Calculated properties

[GGA-PBEsol] monoclinic RuRhCrFeP4 in Pm, monoclinic: heat of formation = -0.68 eV/atom